At the PBEsol level, ordered RbCaP0.5As0.5 (P4mm) shows a C13 of 16.65 GPa, a C33 of 38.50 GPa, a C44 of 7.00 GPa, a VRH Poisson's ratio of 0.285, a longitudinal sound speed in the polycrystalline material of 3.650 km s⁻¹ and a shear sound speed (polycrystalline) of 2.001 km s⁻¹. At the optB88-vdW level, Ga2BiSbS4 (P2) (remark: doubtful: it includes the strain energy of another functional's geometry) shows a ΔE_f of -0.52 eV atom⁻¹. At the BLYP level, SnSi3O8 (Cmmm) (on the lattice of GeSi3O8) shows a computed band gap E_g of 4.58 eV. At the r²SCAN level, Eu2Cu2In (Immm) shows a computed band gap E_g of 0.00 eV.